Calculated properties

crystal  symmetry  method  result
MnFeSe2  R3m  r2SCAN  volumetric mass density 4.70 g/cm^3; energy relative to competing phases 79 meV per atom; cohesive energy per atom 3.83 eV/atom
WReO5(OH)  Pm, No. 6  r2SCAN  E_f -1.8 eV/atom
Hf2As3PS4  R3m, No. 160  HSE06  calculated band gap E_g 0.3 eV
NaCrCl3  Cc, No. 9  r²SCAN+rVV10  E_f -1.7 eV/atom